Calculated properties

GGA-PBE predicts that TiRbSe2 (space group R-3m, #166) has a formation energy of -1.2 eV/atom. r²SCAN predicts that IrCaBaH5 (space group C2/m, #12) has a formation energy of -0.7 eV/atom. HSE gives Sc5Lu7O18 (space group Pm, #6) a formation energy of -3.7 eV/atom. HSE06+D3 gives VN2Br2 (space group Immm) a formation energy of -0.8 eV/atom.